Within r²SCAN, diffusion of interstitial Bi in Ta$_4$N$_5$ (I4/m) (remark: not checked against measurements; a lower path may be missing) is found to have a migration barrier (along [001]) of 4.86 eV, a upper bound on the migration barrier (in all three dimensions) of 5.01 eV, a solution energy at the highest saddle (against bulk Bi) of 12.75 eV and a migration barrier as a true interstitial, never resting on a host atom's site of 4.40 eV.
Ge migration by the interstitial mechanism in WC (P-6m2) was studied in PBEsol on r2SCAN geometries (remark: not checked against measurements), where its migration barrier (within the (001) plane) equals 1.58 eV, its upper bound on the migration barrier (in all three dimensions) equals 5.36 eV, its solution energy at the highest saddle (against bulk Ge) equals 10.15 eV, its energy of the true interstitial above the lowest form, where it takes a host atom's site equals 0.46 eV and its migration barrier as a true interstitial, never resting on a host atom's site equals 4.81 eV.